Calculated properties

| Compound | Symmetry | Functional | Result |
|---|---|---|---|
| orthorhombic ZnP | No. 61 | r2SCAN meta-GGA | mass density 4.66 g/cc; energy relative to competing phases 42 meV/atom; cohesive energy (E_coh) 2.68 eV/atom |
| cubic ScZr3B | No. 221 | r2SCAN meta-GGA | mass density 5.12 g/cc; cohesive energy (E_coh) 5.56 eV/atom; DOS at the Fermi level 1.06 per eV per atom |
| tetragonal Zn2TeSe | No. 115 | r2SCAN+rVV10 | mass density 5.56 g/cc; energy relative to competing phases 25 meV/atom; cohesive energy (E_coh) 2.80 eV/atom |
| RbCuZrTe3 | Cmcm | r2SCAN+rVV10 | mass density 5.67 g/cc; energy relative to competing phases -33 meV/atom; cohesive energy (E_coh) 4.01 eV/atom |
| tetragonal CuHg2GaS4 | No. 82 | r2SCAN meta-GGA | mass density 6.26 g/cc; energy relative to competing phases 17 meV/atom; cohesive energy (E_coh) 2.89 eV/atom |
| rhombohedral Ga3O3(AsO4) | No. 160 | r2SCAN meta-GGA | mass density 5.16 g/cc; energy relative to competing phases 15 meV/atom; cohesive energy (E_coh) 4.63 eV/atom |
| orthorhombic K3TeCl | No. 62 | r2SCAN+rVV10 | mass density 2.44 g/cc; energy relative to competing phases 39 meV/atom; cohesive energy (E_coh) 2.92 eV/atom |
| monoclinic V15RuP64 | No. 5 | r2SCAN meta-GGA | mass density 3.57 g/cc; energy relative to competing phases 5 meV/atom; cohesive energy (E_coh) 4.11 eV/atom |
| orthorhombic CoRuO4 | No. 65 | r2SCAN meta-GGA | mass density 6.55 g/cc; energy relative to competing phases -10 meV/atom; cohesive energy (E_coh) 4.92 eV/atom; DOS at the Fermi level 0.17 per eV per atom |
| tetragonal MgZnSi2As4 | No. 82 | r2SCAN meta-GGA | mass density 4.12 g/cc; energy relative to competing phases 14 meV/atom; cohesive energy (E_coh) 3.34 eV/atom |
| orthorhombic Sm3GaC | No. 62 | r2SCAN meta-GGA | mass density 7.24 g/cc; energy relative to competing phases -20 meV/atom; DOS at the Fermi level 0.09 per eV per atom |
| L21 ScCu2Al | - | r2SCAN meta-GGA | mass density 5.66 g/cc; energy relative to competing phases -17 meV/atom; cohesive energy (E_coh) 4.29 eV/atom; DOS at the Fermi level 0.37 per eV per atom |